Simulation summary

Calculations on a freestanding sheet of Sb2SSeTe [No. 160] (layer number N = 1) with r2SCAN+D4 (remark: doubtful: it includes the strain energy of another functional's geometry) yield an E$_{form}$ of -0.14 eV atom⁻¹.
Calculations on Hf$_3$Zr$_3$C$_5$N [P31m] with GGA-PBEsol yield an E$_{form}$ of -0.98 eV atom⁻¹.
With MACE-MPA-0 (machine-learned potential), we obtain for Ga$_5$P$_4$As [Imm2] an E$_{form}$ of -0.42 eV atom⁻¹.
Calculations on AlIn$_2$Ga$_3$Sb$_6$ [C222] with GGA-PBEsol yield an E$_{form}$ of 0.01 eV atom⁻¹.
With PBE+D3(BJ), we obtain for AlVSe2Te2 [Pm] an E$_{form}$ of -0.45 eV atom⁻¹.
With r2SCAN+D3(BJ), we obtain for a free-standing 2D crystal of HfPtSe$_3$Te [Pm] (1 ML) an E$_{form}$ of -0.75 eV atom⁻¹.
With GGA-PBEsol, we obtain for AgAuHgSiTe$_4$ [I-4] (remark: doubtful: it includes the strain energy of another functional's geometry) an E$_{form}$ of -0.01 eV atom⁻¹.
Calculations on Al$_5$InN$_2$P$_4$ [Pm] with MACE-MPA-0 (machine-learned potential) yield an E$_{form}$ of -0.60 eV atom⁻¹.